Calculated properties

tetragonal Zr2Be3O7 [P-421m] / r²SCAN / bulk modulus: 200 GPa